Simulation summary

With rev-vdW-DF2//r²SCAN+rVV10, we obtain for the reaction Ru(tmm)(CO)3 → Ru(tmm)(CO)2* + CO (Ru(tmm)(CO)3 = tricarbonyl(trimethylenemethane)ruthenium) at a full inhibitor layer of (3-aminopropyl)triethoxysilane (bound by APTES + H* → SiC7H18NO2* + C2H6O; 1.4 per nm²), less one molecule per cell, on OH-terminated amorphous SiO$_{2}$ (4.1 OH nm⁻²) (surface cell area 1.45 nm²) (remark: not checked against measurements; one patch of a glass that a learned potential made; the slab has a lower form) a transition-state energy (relative to the separated reactants) of 1.07 eV, an activation barrier (from the adsorbed state) of 1.77 eV, a shift of the transition-state energy by the inhibitor (inhibited less uninhibited surface, each at its best site) of -0.02 eV, a reaction energy (from the separated reactants to the adsorbed products) of 0.83 eV and a reaction energy (from the separated reactants to the separated products) of 1.17 eV.